Calculated properties

According to PBEsol on HSE06 geometries, a defect pair of an In substitutional on Ga and a Fe substitutional on Ga in β-Ga2O3 (charge 0, spin 5/2, on the Ga site with 6 O at a mean 2.00 Å and the Ga site with 6 O at a mean 2.00 Å, about C1 symmetry, nucleus: O with 2 Ga at 1.83 to 1.94 Å and 1 Fe at 1.95 Å, 1.95 Å from the atom with the most spin) has a ¹⁷O hyperfine coupling (A_xx + A_yy + A_zz)/3 of -13.5 MHz, an axial component of the ¹⁷O hyperfine tensor, (A∥ − A_iso)/2 of -2.18 MHz, a ¹⁷O quadrupolar coupling constant C_Q of 3.79 MHz and an integrated spin magnetization in the atom's Voronoi volume of 0.181 electrons. At the DD-PBE0 on HSE06 geometries level, a defect pair of interstitial H and an Al vacancy in theta-Al2O3 (charge -1, spin 1/2, on the Al site with 4 O at a mean 1.77 Å, about Cs symmetry, nucleus: O with 2 Al at 1.89 to 1.90 Å, with the most spin) shows a ¹⁷O hyperfine coupling (A_xx + A_yy + A_zz)/3 of -54.8 MHz, an axial component of the ¹⁷O hyperfine tensor, (A∥ − A_iso)/2 of -135 MHz, a ¹⁷O quadrupolar coupling constant C_Q of -15.7 MHz and an integrated spin magnetization in the atom's Voronoi volume of 0.918 electrons. According to r2SCAN on HSE06 geometries, a Zn substitutional on Y in bixbyite Y2O3 (charge 0, spin 1/2, on the Y site with 6 O at a mean 2.28 Å, about C1 symmetry, nucleus: O with 1 Zn at 2.21 Å and 3 Y at 2.26 to 2.35 Å, 3.08 Å from the atom with the most spin, mean of 2 alike) (remark: a lower, rearranged state exists; in a test radical the isotropic part was over 25% off the all-electron value) has a ¹⁷O hyperfine coupling (A_xx + A_yy + A_zz)/3 of -5.03 MHz and an axial component of the ¹⁷O hyperfine tensor, (A∥ − A_iso)/2 of -6.60 MHz. At the PBEsol on HSE06 geometries level, Mg on Hf's site next to interstitial H in HfO2 (Pca21) (charge 0, spin 1/2, about C1 symmetry, nucleus: O with 1 Mg at 2.10 Å and 2 Hf at 2.24 to 2.27 Å, with the most spin) (remark: this charge is never the stable one; the electron may be partly the host's own) shows a ¹⁷O hyperfine coupling (A_xx + A_yy + A_zz)/3 of -23.9 MHz, an axial component of the ¹⁷O hyperfine tensor, (A∥ − A_iso)/2 of -90.9 MHz, a ¹⁷O quadrupolar coupling constant C_Q of -9.61 MHz and an integrated spin magnetization in the atom's Voronoi volume of 0.616 electrons.